Simulation summary

crystal; theory; remark; result
Cu₂GeTe₃(121) (Imm2) deposited on Li₃Sb(111) (Fm3̄m); r2SCAN+rVV10; -; "shortest distance across 2.61 Å; interface dipole 1.56 eV"
Al(111) (Fm3̄m) deposited on BaI₂(001) (Pnma); r2SCAN+rVV10; this method failed a lab check: work of separation; work of separation 0.349 J/m²
Ta₂AlC(0001) (P6₃/mmc) deposited on GaS(0001) (P6₃/mmc); r2SCAN+rVV10; -; "shortest distance across 2.44 Å; interface dipole -0.230 eV"
SnO(001) (P4/nmm) covered by CaO(100) (Fm3̄m); r2SCAN+rVV10 with HSE06 band edges; -; "valence offset (film less substrate) -1.24 eV; conduction offset (film less substrate) 3.83 eV"